1. Fm-3m BaF2(110) on P-3m1 TiS2(0001), fit 2: r2SCAN+rVV10 with HSE06 band edges band offset VBM(BaF2) − VBM(TiS2) -2.32 eV, band offset CBM(BaF2) − CBM(TiS2) 5.90 eV
2. cubic BaSnO3(100) on top of hexagonal CdS(10-10): r2SCAN+rVV10 ideal work of separation 0.873 J/m2, closest atomic contact across the interface 2.25 angstrom, interfacial dipole -1.35 eV
3. cubic NaCl(100) on top of α-Nd2S3(100): r2SCAN+rVV10 ideal work of separation 0.370 J/m2, closest atomic contact across the interface 2.75 angstrom, interfacial dipole -0.767 eV
4. monolayer Bi2Se3 on TaC(100): r2SCAN+rVV10 (remark: the sheet didn't stay whole) rigid work of separation 0.777 J/m2, vertical distance between the monolayer and the surface 2.86 angstrom, contact work function 3.63 eV, vacuum level shift on adding the 2D layer 0.896 eV